{"formula": "Cd2STe", "sg": "P3m1", "case": "-0.75% biaxial strain in the (0001) plane", "xc": "Stillinger-Weber (force field)", "lowest optical phonon at the zone centre (negative if imaginary) [cm⁻¹]": 72.21}
{"formula": "Mo₂PtNi", "sg": "P2/m", "xc": "MACE-MPA-0 (machine-learned potential)", "lowest optical phonon at the zone centre (negative if imaginary) [cm⁻¹]": 47.72}